DFT results

* amorphous SiO2 with 4.1 Si-CH3 per nm², methoxo(methyl)bis(methylcyclopentadienyl)hafnium adsorbed, 1.45 nm² cell: transition-state theory on HSE06-D3(BJ)//r²SCAN+rVV10 (remark: not checked against measurements; one patch of a glass that a learned potential made; the slab may have a lower form) Arrhenius activation energy of molecular desorption at 250 °C 0.75 eV, log10(k<sub>des</sub>/s⁻¹) for molecular desorption at 150 °C 9.3, log10(k<sub>des</sub>/s⁻¹) for molecular desorption at 250 °C 11.1, log10(k<sub>des</sub>/s⁻¹) for molecular desorption at 350 °C 12.2, log10(k<sub>des</sub>/s⁻¹) for molecular desorption at 450 °C 13.0